We ran LAK ΔSCF on r²SCAN geometries on an O atom (neighbours Zn at 1.96 Å (which has 4 O), In at 2.04 Å (4 O), In at 2.13 Å (6 O), Zn at 2.15 Å (3 O); 2.62 Å from the defect) at an O vacancy (charge 0; the missing O was bonded to 1 In, 1 Ga and 2 Zn; nearest metals Zn at 1.7 Å, Ga at 1.8 Å, Zn at 2.3 Å, In at 2.4 Å and Zn at 2.9 Å) in a-InGaZnO4 obtained at a quenching rate of 3 K ps⁻¹ (remark: not checked against measurements; a learned potential made the glass) and found that its EB(O 1s) − ⟨EB(O 1s, defect-free film)⟩ is 0.25 eV.

We ran transition-state theory on HSE06-D3(BJ)//r²SCAN+rVV10 on the reaction O-H* + O-Ru(EtCp)* → (O)2Ru* + EtCpH (later ligand exchange; following O-H* + Ru(EtCp)(dmpd) → O-Ru(EtCp)* + Hdmpd; the grafted Ru is bonded to one O and one OH of the surface; dmpd = 2,4-dimethylpentadienyl) on OH-covered a-SiO2 with 4.1 OH nm⁻² (surface cell area 1.45 nm²) (remark: r2SCAN+rVV10 missed its lab check on barriers; a spin crossing wasn't calculated; may be largely strain; one patch of a glass that a learned potential made; the products lie above the transition state) and found that its log10 k (k in s⁻¹) at 100 °C is -2.1, its log10 k (k in s⁻¹) at 200 °C is 1.0, its log10 k (k in s⁻¹) at 300 °C is 3.1 and its log10 k (k in s⁻¹) at 400 °C is 4.5.